DFT results

iron rhenium oxide FeRe₃O₁₂ in I2₁3 by r2SCAN+U → ΔEf -1.77 eV/atom